Computed values

Compound; Symmetry; Method; Result
SrTaNO2; I4cm; HSE06; "calculated density 7.942 g/cc; mean nearest-neighbor separation 2.065 Å; unit-cell parameter a 5.581 Å; lattice constant c 8.447 Å; average distance from Ta to its 5 nearest neighbors 1.987 Å"
Sc2Pd12BiSb; I4/mmm; r²SCAN; "calculated density 10.86 g/cc; mean nearest-neighbor separation 2.786 Å; unit-cell parameter a 8.018 Å; lattice constant c 8.079 Å; average distance from Sb to its 12 nearest neighbors 2.843 Å; average distance from Bi to its 12 nearest neighbors 2.884 Å"
Cr6IrRh; Pm-3; r²SCAN; "calculated density 10.38 g/cc; mean nearest-neighbor separation 2.356 Å; average distance from Ir to its 12 nearest neighbors 2.572 Å; average distance from Rh to its 12 nearest neighbors 2.566 Å"
Pd3Ni3AgAu2In6; R3; r²SCAN; "calculated density 10.37 g/cc; mean nearest-neighbor separation 2.646 Å; unit-cell parameter a 7.562 Å; lattice constant c 16.36 Å; average distance from Au to its 11 nearest neighbors 2.869 Å; average distance from Ag to its 11 nearest neighbors 2.871 Å"
W2ReMo2S6Se4; Cm; r²SCAN+D3(BJ); "calculated density 7.293 g/cc; mean nearest-neighbor separation 2.425 Å; unit-cell parameter a 15.75 Å; lattice constant b 3.256 Å; lattice constant c 11.15 Å; β (conventional cell) 92.69 degrees"
Zn4Te3S; P-43m; PBEsol; "calculated density 5.487 g/cc; mean nearest-neighbor separation 2.471 Å; unit-cell parameter a 5.893 Å; average distance from S to its 4 nearest neighbors 2.386 Å; average distance from Te to its 4 nearest neighbors 2.612 Å"
Ca2HfZr3Ir4; C222; r²SCAN; "calculated density 9.685 g/cc; mean nearest-neighbor separation 2.786 Å; unit-cell parameter a 6.354 Å; lattice constant b 11.05 Å; lattice constant c 6.356 Å; average distance from Hf to its 4 nearest neighbors 2.677 Å"
Pt2NiPdS8; P-1; r²SCAN+D3(BJ); "calculated density 6.394 g/cc; mean nearest-neighbor separation 2.320 Å; unit-cell parameter a 6.047 Å; lattice constant b 6.059 Å; lattice constant c 7.027 Å; average distance from Ni to its 6 nearest neighbors 2.285 Å"